First-principles data

LDA (VWN) predicts that hexagonal FeIr3 (P63/mmc) (constrained to the WIr3 lattice) has an electronic density of states near the Fermi level (within about 0.2 eV) of 1.310 states/eV per atom, a spin polarization ratio near the Fermi energy of 48.42 % and a largest local magnetic moment (spin contribution) of 2.512 Bohr magnetons.

rMS-RPBEl gives Na2CdMnCl6 (R3) a formation energy from the elements of -1.35 eV atom⁻¹.

GGA-PBEsol predicts that FeRhNi6 (Fmmm) has a net magnetization of 0.91 μB per atom.

PET-OMat-S (machine-learned potential) gives CoAl6 (R-3m) a frequency of the lowest Γ-point optical mode (negative values denote imaginary frequencies) of 56.00 cm⁻¹.

r²SCAN gives tetragonal Tl2GeTe (I-42d) a formation energy from the elements of 0.04 eV atom⁻¹.

GGA-PBEsol predicts that monoclinic Sr2AuZn (P21/m) (biaxially strained by -0.75% in the (001) plane) has a theoretical band gap of 0.00 eV.

MACE-MPA-0 (machine-learned potential) predicts that LaAuGa2Al4 (P4/mmm) has an elastic modulus C44 of 57.58 GPa, a Hill-averaged Poisson ratio of 0.282, a speed of sound (longitudinal, polycrystalline) of 4.946 km s⁻¹, a transverse acoustic velocity v_T in polycrystalline form of 2.726 km s⁻¹ and a Debye characteristic temperature from elastic data of 334.8 K.

HSE predicts that BaCdO2 (P4/nmm) (on the lattice of BaZnO2) has a theoretical smallest direct gap of 3.822 eV and a median ħω of optical transitions of 9.619 eV.

HSE predicts that monoclinic BaCa5O6 (C2/m) (biaxially strained by +1.5% in the (001) plane) has a lattice parameter a of 6.154 Å, a cell length b of 10.67 Å, a lattice parameter c of 6.002 Å, a ρ_calc of 3.889 g/cm³, an average nearest-neighbor distance of 2.377 Å and a shortest center-to-vertex distance in the Ca coordination polyhedron of 2.330 Å.

r²SCAN gives cubic NbPt3 (Pm-3m) (constrained to the NbIr3 lattice) an electronic density of states near the Fermi level (within about 0.2 eV) of 1.205 states/eV per atom, an average Fermi velocity of 2.794 10⁵ m/s, a Voigt–Reuss–Hill shear modulus of 102.8 GPa, a Young's modulus (Voigt–Reuss–Hill average) of 281.0 GPa, an elastic modulus C11 of 466.0 GPa and an elastic modulus C12 of 296.4 GPa.

RPA@r²SCAN gives rhombohedral BaCdZn2 (R3m) a formation energy from the elements of -0.18 eV atom⁻¹.

PET-OMat-S (machine-learned potential) gives monoclinic Ru2Co3Ni (Pm) (at a pressure of 4.5 GPa) a mean atomic volume of 11.6 A^3/atom.